Simulation summary

rutile stannic oxide, iron-for-tin substitution (FeSn), charge 0, spin 2, about D2h symmetry, nucleus: Sn with 6 O at 2.04 to 2.08 Å, 3.7 Å from the atom with the most spin, mean of 4 alike / DD-PBE0 on HSE06 geometries / ∫(ρ↑ − ρ↓) dV over the atom's Voronoi cell: 0.002 electrons
β-silicon nitride (space group P6_3/m), oxygen–phosphorus defect pair (O_i–P_Si), charge 0, spin 1/2, about Cs symmetry, nucleus: Si with 4 N at 1.73 to 1.75 Å, 3.34 Å from the atom with the most spin, mean of 2 alike / r²SCAN on HSE06 geometries / ∫(ρ↑ − ρ↓) dV over the atom's Voronoi cell: 0.000 electrons
zincblende SiGe, germanium monovacancy (VGe), an ordered alloy, charge -3, spin 1/2, about C2v symmetry, nucleus: Si with 4 Ge at 2.41 to 2.46 Å, 4.39 Å from the atom with the most spin, mean of 2 alike / PBEsol on HSE06 geometries (remark: a lower, rearranged state exists; the state is in doubt) / ∫(ρ↑ − ρ↓) dV over the atom's Voronoi cell: 0.039 electrons
4H-SiC (space group P63mc), F on C's site next to a vacancy of C, 4H polytype, charge 0, spin 1/2, on the quasi-cubic site of C and the quasi-cubic site of C, about C1 symmetry, nucleus: Si with 4 C at 1.87 to 1.89 Å, 2.9 Å from the atom with the most spin / DD-PBE0 on HSE06 geometries / ∫(ρ↑ − ρ↓) dV over the atom's Voronoi cell: 0.025 electrons
Si (silicon), interstitial iron (Fe_i), charge 0, spin 1, about Td symmetry, nucleus: Si with 4 Si at 2.35 to 2.38 Å and 1 Fe at 2.74 Å, 2.74 Å from the atom with the most spin, mean of 6 alike / r²SCAN on HSE06 geometries / ∫(ρ↑ − ρ↓) dV over the atom's Voronoi cell: -0.030 electrons
monoclinic HfO2 (space group P21/c), Cu on Hf's site, charge +1, spin 1, about C1 symmetry, nucleus: Cu with 4 O at 1.80 to 1.84 Å, part of the defect, 1.84 Å from the atom with the most spin / HSE06 hybrid DFT (remark: a lower, rearranged state exists; the ground state is unsure) / ∫(ρ↑ − ρ↓) dV over the atom's Voronoi cell: 0.004 electrons / site-projected net spin of s character (PAW sphere): -0.004 electrons / spin-up minus spin-down p occupation in the atom's PAW sphere: -0.004 electrons / d-projected spin magnetization within the atom's PAW sphere: 0.014 electrons
InP (indium(III) phosphide), oxygen-for-phosphorus substitution (OP), charge 0, spin 1/2, about Td symmetry, nucleus: P with 4 In at 2.55 to 2.58 Å, 4.09 Å from the atom with the most spin, mean of 12 alike / PBEsol on HSE06 geometries / ∫(ρ↑ − ρ↓) dV over the atom's Voronoi cell: 0.021 electrons
HfZrO4 (HZO) (space group Pc), vacancy–nitrogen defect pair (VO–NO), polar orthorhombic phase, Hf and Zr in alternate (001) planes, charge 0, spin 1/2, on the O site with 1 Hf and 2 Zr at a mean 2.11 Å and the O site with 2 Hf and 2 Zr at a mean 2.19 Å, about C1 symmetry, nucleus: Hf with 5 O at 2.08 to 2.19 Å and 1 N at 2.13 Å, 3.93 Å from the atom with the most spin / DD-PBE0 on HSE06 geometries / ∫(ρ↑ − ρ↓) dV over the atom's Voronoi cell: 0.157 electrons
InGaZnO4 (IGZO) (space group P2/m), iridium-for-gallium substitution (IrGa), Ga and Zn ordered in rows, charge +1, spin 1/2, about Cs symmetry, nucleus: Ir with 5 O at 1.89 to 2.06 Å, part of the defect and with the most spin / PBEsol on HSE06 geometries / ∫(ρ↑ − ρ↓) dV over the atom's Voronoi cell: 0.581 electrons
α-quartz silicon dioxide, carbon–boron defect pair (CSi–BSi), charge 0, spin 1/2, about C1 symmetry, nucleus: Si with 4 O at 1.60 to 1.66 Å, 1.66 Å from the atom with the most spin / HSE06 hybrid DFT / ∫(ρ↑ − ρ↓) dV over the atom's Voronoi cell: 0.001 electrons / site-projected net spin of s character (PAW sphere): -0.004 electrons / spin-up minus spin-down p occupation in the atom's PAW sphere: -0.008 electrons / d-projected spin magnetization within the atom's PAW sphere: 0.005 electrons
HfSiO4 (hafnium orthosilicate) (space group I4_1/amd), interstitial hydrogen (H_i), charge 0, spin 1/2, about C2 symmetry, nucleus: Hf with 8 O at 2.11 to 2.26 Å, 4.14 Å from the atom with the most spin, mean of 2 alike / PBEsol on HSE06 geometries (remark: this charge is never the stable one) / ∫(ρ↑ − ρ↓) dV over the atom's Voronoi cell: 0.009 electrons
alpha-aluminium oxide (space group R-3c), oxygen–hydrogen defect pair (O_i–H_i), charge 0, spin 1/2, about C1 symmetry, nucleus: Al with 6 O at 1.84 to 2.06 Å, 1.89 Å from the atom with the most spin / PBEsol on HSE06 geometries (remark: this charge is never the stable one) / ∫(ρ↑ − ρ↓) dV over the atom's Voronoi cell: -0.004 electrons
rutile titania, interstitial hydrogen (H_i), charge 0, spin 1/2, about C1 symmetry, nucleus: Ti with 6 O at 1.91 to 2.00 Å, 3.5 Å from the atom with the most spin / PBEsol on HSE06 geometries / ∫(ρ↑ − ρ↓) dV over the atom's Voronoi cell: 0.034 electrons